Calculated properties

* AlAs (P42/mnm), -3.6% uniaxial strain along [110]: r2SCAN lowest optical-branch frequency at the BZ center (negative for an imaginary mode) 17.96 1/cm, direction-averaged lattice contribution to the thermal conductivity at 300 K 30.57 W m-1 K-1, κ_L perpendicular to c at 300 K 25.48 W m-1 K-1, c-axis phonon thermal conductivity κ_ph at T = 300 K 40.75 W m-1 K-1, direction-averaged lattice contribution to the thermal conductivity at 300 K with every element isotopically pure 30.57 W m-1 K-1; vs expt.: unstrained AlAs (F-43m): thermal conductivity 84 W/(m K) (bulk, approximate value), thermal conductivity 0.91 W/(cm K); unstrained AlAs (zincblende, F-43m): thermal conductivity 0.8 W/(cm K)
* Al3PAs2 (Imm2): PET-OMat-S (machine-learned potential) lowest optical-branch frequency at the BZ center (negative for an imaginary mode) 94.08 1/cm, direction-averaged lattice contribution to the thermal conductivity at 300 K 44.04 W m-1 K-1, direction-averaged lattice contribution to the thermal conductivity at 300 K with every element isotopically pure 44.04 W m-1 K-1
* LiYCl4 (C2/m), uniaxial [010] strain of +2%: rVV10 lowest optical-branch frequency at the BZ center (negative for an imaginary mode) 66.40 1/cm
* Pb4CdSTe4 (R-3m), +1.6% (0001) biaxial strain, out-of-plane dimension fixed: PBEsol lowest optical-branch frequency at the BZ center (negative for an imaginary mode) 28.05 1/cm
* ordered Ga0.5Al0.5P (C2/m), 1 GPa: r2SCAN lowest optical-branch frequency at the BZ center (negative for an imaginary mode) 78.81 1/cm
* Rb2NbSeCl5 (I4mm), 4 GPa: r²SCAN+D3(BJ) lowest optical-branch frequency at the BZ center (negative for an imaginary mode) 46.74 1/cm, mean electronic dielectric constant ε_∞ 4.178, static refractive index n(0) averaged over directions 2.044
* BaO3 (Aea2), 7.5 GPa: PBE0+SOC lowest optical-branch frequency at the BZ center (negative for an imaginary mode) -32.53 1/cm
* ScIn3AlN5 (R3m), uniaxial [1-100] strain of +2%: SevenNet-l3i5 (machine-learned potential) lowest optical-branch frequency at the BZ center (negative for an imaginary mode) 52.91 1/cm
* RbKS (P4_2/mmc): r2SCAN lowest optical-branch frequency at the BZ center (negative for an imaginary mode) 63.00 1/cm, direction-averaged lattice contribution to the thermal conductivity at 300 K 1.696 W m-1 K-1, κ_L perpendicular to c at 300 K 1.803 W m-1 K-1, c-axis phonon thermal conductivity κ_ph at T = 300 K 1.484 W m-1 K-1, direction-averaged lattice contribution to the thermal conductivity at 300 K with every element isotopically pure 1.701 W m-1 K-1
* KNaAsH (P3m1): HSE06 lowest optical-branch frequency at the BZ center (negative for an imaginary mode) 59.30 1/cm
* TaAlPt4 (F-43m): r2SCAN lowest optical-branch frequency at the BZ center (negative for an imaginary mode) -111.6 1/cm
* Na3Ba3P2Sb (P-62m): r2SCAN lowest optical-branch frequency at the BZ center (negative for an imaginary mode) 56.67 1/cm